Simulation summary

We ran mBEEF on Nb2V3Mo (R-3m) (remark: doubtful: the average over energy may be far from the value at the Fermi level itself, and can even change the other way) and found that its density of states within about 0.2 eV of the Fermi level is 0.790 states/eV per atom.
When Ru4Pd5 (I4/mmm) is calculated with DFT-HSE06, the density of states within about 0.2 eV of the Fermi level is 0.983 states/eV per atom, the shear modulus (Hill average) is 107.1 GPa, the Young's modulus (Hill average) is 279.2 GPa, the elastic constant C11 is 357.7 GPa, the elastic constant C12 is 146.5 GPa and the elastic constant C13 is 189.2 GPa.
When Y3SiN (Pm-3m) is calculated with DFT-PBEsol (remark: doubtful: two programs disagree under PBEsol), the density of states within about 0.2 eV of the Fermi level is 0.545 states/eV per atom.
When Cu4Zn3 (Immm) (under an applied pressure of 2.5 GPa) is calculated with DFT-HSE06, the density of states within about 0.2 eV of the Fermi level is 0.230 states/eV per atom.
When Fe2Ni (P-3m1) is calculated with DFT-HSE06, the density of states within about 0.2 eV of the Fermi level is 0.296 states/eV per atom, the spin polarisation near the Fermi level is -26.74 % and the largest spin moment on one atom is 3.429 μB.
We ran r2SCAN+D3(BJ)+SOC on WAu4 (I4/mmm) (remark: doubtful) and found that its density of states within about 0.2 eV of the Fermi level is 0.465 states/eV per atom.
We ran rVV10 on ordered Ba0.5Sr0.5AuSBr (P4mm) and found that its density of states within about 0.2 eV of the Fermi level is 0.444 states/eV per atom.
We ran DFT-PBEsol on Co3Ag2Cu (C2/m) (on the lattice of Co3Pt2Cu) and found that its density of states within about 0.2 eV of the Fermi level is 0.837 states/eV per atom, its spin polarisation near the Fermi level is -61.70 % and its largest spin moment on one atom is 1.617 μB.